A Ge–C defect pair (GeAl–CN) in wurtzite AlN (P6₃mc) (charge -2, atom: Ge with 1 C at 1.96 Å and 2 N at 2.06 Å, part of the defect) was studied in r²SCAN, where its ground-state Bader charge of Ge equals 0.81 e.
Within r²SCAN, a substitutional Pd dopant (PdGe) in diamond-cubic Ge (at the measured lattice, charge 0) (remark: the ground state's spin is unsure) is found to have a QTAIM charge on one Ge atom 2.4 Å away from the defect center (3rd highest of the 3 different values there) of 0.02 e, a Bader charge of one Ge atom 2.4 Å from the defect center (2nd highest of 3 distinct values at that distance) of 0.11 e, a Bader charge of Ge (mean over 2 atoms 2.4 Å from the defect's centre, the highest in value of 3 sorts there) of 0.18 e, an avg. Bader charge (3 Ge sites, 3.8 Å from defect center) of 0.00 e, an avg. Bader charge (2 Ge sites, 3.9 Å from defect center) of 0.00 e and an avg. Bader charge (2 Ge sites, 4.0 Å from defect center) of -0.01 e.
A P–Al defect pair (PGe–AlGe) in quartz-type GeO₂ (charge 0) was studied in r²SCAN, where its Bader atomic charge at a single Ge site (distance to defect centre: 4.1 Å) equals 2.51 e and its Bader atomic charge at a single Ge site (distance to defect centre: 4.5 Å) equals 2.54 e.
Within r2SCAN on r2SCAN+rVV10 geometries, a surface Ge atom (bonded to 2 Si and Ge, and to Al of the adsorbate; 0.4 Å below the adsorbate-free surface's top heavy atom) beside reacted AlMe2Cl (split into CH3AlCl (on Ge and Si) and CH3 (on Si)) on bare Si0.5Ge0.5(100), with buckled dimers (p(2×2)) (coverage 0.82 per nm²) (remark: one random arrangement of the alloy; other products may be lower) is found to have a Bader charge on Ge in the ground state of -0.78 e and a Q_Bader of Ge (final state, incl. core-hole charge) of -1.12 e.
Within r²SCAN, Ge incorporated on the C sublattice (GeC) in NbC (Fm3̄m) is found to have a partial charge on germanium from Bader analysis of -1.00 e, an atomic magnetic moment of germanium of 0 μ_B, a defect relaxation volume of 12.5 Å3 and a nearest Ge–Nb separation of 2.44 Å.
Within r²SCAN, an extra Ge atom in amorphous In2O3 (charge +4, mean over cells' lowest sites) (remark: a learned potential made the glass) is found to have an atoms-in-molecules (AIM) charge on Ge of 2.45 e and a net magnetic moment (spin) of 0.0 μ_B.
Ge incorporated on the N sublattice (GeN) in Ti₂AlN (P6₃/mmc) was studied in r²SCAN, where its partial charge on germanium from Bader analysis equals -1.48 e, its atomic magnetic moment of germanium equals 0 μ_B, its defect relaxation volume equals 19.5 Å3 and its nearest Ge–Ti separation equals 2.31 Å.
Within r²SCAN, an added Ge atom in Ti₃SiC₂ (P6₃/mmc) (having taken the site of one Si, which it pushed off) is found to have a partial charge on germanium from Bader analysis of -0.99 e, an atomic magnetic moment of germanium of 0 μ_B, a defect relaxation volume of 10.9 Å3, a nearest Ge–Ti separation of 2.69 Å and a nearest Ge–Si separation of 3.00 Å.